Simulation summary

Sc₂ZrPdPt₂ (space group No. 15) ((001) plane strained biaxially by +2%) was studied in r²SCAN+SOC, where its density of states within about 0.4 eV of the Fermi level equals 0.466 states/eV per atom. Sc₆Cr₂InS₃ (space group No. 12) was studied in PBEsol (remark: not the ground state), where its density of states within about 0.4 eV of the Fermi level equals 0.766 states/eV per atom, its spin polarisation near the Fermi level equals -17.75 %, its shear modulus (Hill average) equals 40.24 GPa, its Young's modulus (Hill average) equals 101.7 GPa, its largest spin moment on one atom equals 3.763 μB and its Poisson's ratio (Hill average) equals 0.263. Within r2SCAN, BaLaZnIn₃ (space group No. 156) is found to have a density of states within about 0.4 eV of the Fermi level of 0.367 states/eV per atom and a highest zone-centre vibration of the computed cell of 156.2 cm⁻¹. Within optB88-vdW, Fe6Co2NiSi3 (space group Imm2) is found to have a density of states within about 0.4 eV of the Fermi level of 0.684 states/eV per atom, a spin polarisation near the Fermi level of -19.60 % and a largest spin moment on one atom of 2.568 μB.